Simulation summary

crystal & case & theory & remark & result \\
\hline
amorphous SiO2 with 1.4 free OH per nm² & etch step (*O)3SiF + HF(g) → (*O)2SiF2 + *OH (HF breaking the Si-O back bond), at the Si that starts bonded to F at 1.58, O at 1.62, O at 1.64 and O at 1.66 Å, whose 1.66 Å bond breaks, 1.45 nm² cell & r2SCAN+rVV10 & this method missed its lab check on barriers; one patch of a glass that a learned potential made; one site of one small amorphous model; the surface is metastable, as it has a lower form & activation energy from the adsorbed state 0.76 eV; ΔE‡ measured from the separated reactants 0.28 eV; E$_{a}$,rev 2.24 eV \\
Si(100)-(2×1), with one H on each dimer atom & etch step (*Ge)(*Si)(*SiH)SiH + HCl(g) → (*Si)(*SiH)SiHCl + *GeH (HCl breaking the Si-Ge back bond; Ge in place of one of the site's Si neighbours), 1.18 nm² cell & r2SCAN+rVV10 & this method missed its lab check on barriers; a lower path may exist & activation energy from the adsorbed state 1.36 eV; energy of the TS referenced to the separated reactants 1.19 eV; reverse reaction barrier 1.27 eV; maximum energy climb along the reaction path, from any state to a later one 1.36 eV \\